{"compound": "Ga4Al3P6As", "space_group": "R3m", "system": "+1% biaxial strain in the (10-10) plane", "method": "PBEsol", "directionally averaged hole effective mass (harmonic mean) [mₑ]": 0.317, "strain energy E_s [meV/atom]": 2.053, "half-trace of the in-plane stress tensor (compression negative) [GPa]": 1.664}